Task: estimate the r²SCAN result for Fe dopant on the Si lattice site at the Shockley partial with 90° between its line and Burgers vector in Si in Fd-3m (Burgers vector 1/6⟨112⟩, line along ⟨110⟩, glide plane (111), core structure: glide set, with the double-period reconstruction, one defect per 15.4 Å of line) (remark: this method missed its lab check).
Answer: defect–dislocation interaction energy at defect charge q = -1, with attraction counted as positive 0.95 eV and defect–dislocation interaction energy at defect charge q = 0, with attraction counted as positive 0.98 eV